TM run on monoclinic AuGaGeSe4 (C2) finished: electron effective mass = 0.13 m_e
DFT-LDA run on monoclinic WMo2S6 (Cm), freestanding sheet, 2-layer stack finished: electron effective mass = 0.40 m_e
TASK run on K2Li4SbAs (Pmm2) finished: electron effective mass = 0.58 m_e
r2SCAN meta-GGA run on monoclinic Mo2S2SeTe (Pm), freestanding sheet, 3-layer stack (remark: doubtful: the gap is so narrow that the bands may be inverted) finished: electron effective mass = 0.57 m_e
DFT (PBEsol) run on orthorhombic Al2NP (Pmc21) finished: electron effective mass = 0.24 m_e
DFT-LDA run on monoclinic ScInS3 (P21/m), freestanding sheet, number of layers: 1 finished: electron effective mass = 0.65 m_e
DFT (PBEsol) run on trigonal BeCdZnTe3 (P3m1) finished: electron effective mass = 0.11 m_e
HISS run on Sr2AlGeAs (P21/m) finished: electron effective mass = 0.41 m_e